Calculated properties

At the hybrid DFT (HSE06) level, the N interstitial in molybdenite (MoS2) in #194 (remark: a lower state may be missing; this method missed its lab check on levels) shows a FWHM at 300 K of the luminescence from electron capture by a centre of charge 0 of 0.20 eV.
At the DD-RSH-CAM level, a Se-on-N substitution in h-BN (remark: this method missed its lab check on levels) shows an emission FWHM at 300 K for hole capture in charge state 0 of 0.61 eV.
According to DD-RSH-CAM, a K-on-Zn substitution in ZnInGaO4 in #160 (remark: a lower state may be missing; this method missed its lab check on levels) has a FWHM at 300 K of the luminescence from electron capture by a centre of charge 0 of 0.68 eV.
At the DD-RSH-CAM level, a Ga-on-Y substitution in Y3Al5O12 garnet shows a FWHM at 300 K of the luminescence from electron capture by a centre of charge +1 of 0.82 eV.
At the DD-RSH-CAM level, a P-on-Se substitution in GeAsSe in #52 (remark: this method missed its lab check on levels) shows a FWHM at 300 K of the luminescence from electron capture by a centre of charge 0 of 0.25 eV.
According to DD-RSH-CAM, a La-on-Al substitution in ScAl7N8 in #8 (ordered compound, not a random alloy, Wyckoff site 2a, 4 × N at d_avg = 1.91 Å) has a FWHM at 300 K of the luminescence from electron capture by a centre of charge +1 of 0.59 eV.
According to hybrid DFT (HSE06), a vanadium-on-Ti substitution in anatase TiO2 (remark: this method missed its lab check on levels) has an emission FWHM at 300 K for hole capture in charge state 0 of 0.69 eV.
According to DD-RSH-CAM, the Ag interstitial in wurtzite AlN (remark: a lower state may be missing; this method missed its lab check on levels) has a FWHM at 300 K of the luminescence from electron capture by a centre of charge +2 of 0.61 eV.
At the hybrid DFT (HSE06) level, a Cd-on-Ga substitution in GaAl7N8 in #8 (chemically ordered alloy) (remark: a lower state may be missing; not checked against measurements) shows a FWHM at 300 K of the luminescence from electron capture by a centre of charge 0 of 0.51 eV.
According to hybrid DFT (HSE06), a Cu-on-Ga substitution in CuAu-I GaAlAs2 (chemically ordered alloy) (remark: may be too deep; this method missed its lab check on levels) has a FWHM at 300 K of the luminescence from electron capture by a centre of charge -1 of 0.21 eV.
At the hybrid DFT (HSE06) level, the Mn interstitial in alpha-Al2O3 (remark: a lower state may be missing; this method missed its lab check on levels) shows a FWHM at 300 K of the luminescence from electron capture by a centre of charge +4 of 0.77 eV.
At the DD-RSH-CAM level, a Mo-on-Al substitution in GaAl3P4 in #215 (chemically ordered alloy) shows an emission FWHM at 300 K for hole capture in charge state 0 of 0.28 eV.
According to hybrid DFT (HSE06), Gd on Si's site in 3C-SiC in F-43m (remark: not checked against measurements) has a FWHM at 300 K of the luminescence from electron capture by a centre of charge 0 of 0.52 eV.
At the DD-RSH-CAM level, the Ru interstitial in 2H-WSe2 in #194 (remark: a lower state may be missing; this method missed its lab check on levels) shows a FWHM at 300 K of the luminescence from electron capture by a centre of charge +1 of 0.19 eV.
At the hybrid DFT (HSE06) level, W on Al's site in zinc-blende AlAs in F-43m shows an emission FWHM at 300 K for hole capture in charge state 0 of 0.26 eV.
According to DD-RSH-CAM, Zr on Al's site in InAl7N8 in Cm (an ordered alloy, on the 4b site with 4 N neighbours at a mean 1.90 Å) (remark: this method missed its lab check on levels) has an emission FWHM at 300 K for hole capture in charge state 0 of 0.63 eV.
According to DD-RSH-CAM, the Fe interstitial in B-Ta2O5 in #15 (remark: a lower state may be missing; this method missed its lab check on levels) has an emission FWHM at 300 K for hole capture in charge state +2 of 0.73 eV.
According to hybrid DFT (HSE06), interstitial Ru in rutile GeO2 in P42/mnm (remark: a lower state may be missing; this method missed its lab check on levels) has a FWHM at 300 K of the luminescence from electron capture by a centre of charge +3 of 0.66 eV.
According to DD-RSH-CAM, a Cu-on-Pb substitution in tetragonal PbTiO3 (remark: this method missed its lab check on levels) has an emission FWHM at 300 K for hole capture in charge state -1 of 0.80 eV.
At the hybrid DFT (HSE06) level, a Cl-on-S substitution in 2H-WS2 (remark: this method missed its lab check on levels) shows an emission FWHM at 300 K for hole capture in charge state 0 of 0.36 eV.
According to hybrid DFT (HSE06), a C-on-Se substitution in cristobalite-like GeSe2 in #122 has an emission FWHM at 300 K for hole capture in charge state -2 of 0.35 eV.
According to hybrid DFT (HSE06), a Mn-on-Sn substitution in rutile SnO2 (remark: this method missed its lab check on levels) has an emission FWHM at 300 K for hole capture in charge state -1 of 0.67 eV.
At the DD-RSH-CAM level, the Mo interstitial in ZrO2 in #137 (remark: a lower state may be missing; a charge may not be stable; this method missed its lab check on levels) shows a FWHM at 300 K of the luminescence from electron capture by a centre of charge +3 of 0.63 eV.
According to hybrid DFT (HSE06), the Na interstitial in monoclinic HfO2 (remark: a lower state may be missing; the carriers may be the host's own; this method missed its lab check on levels) has an emission FWHM at 300 K for hole capture in charge state 0 of 0.63 eV.